First-principles data

formula; symmetry; case; functional; result; experiment
rhombohedral Sb₂Te₂S; R3̄m, #166; start: HSE06; G0W0@HSE06; "lowest direct HSE06+G0W0 bandgap 0.44 eV; Eg^dir − Eg (HSE06+G0W0) 0.00 eV"; -
pyrochlore La2Hf2O7; Fd-3m; -; DFT-HSE06; calculated band gap 5.98 eV; La2Hf2O7 (pyrochlore, Fd-3m): optical gap 5.55 eV (film, indirect, annealed at 950 C, transmittance Tauc plot)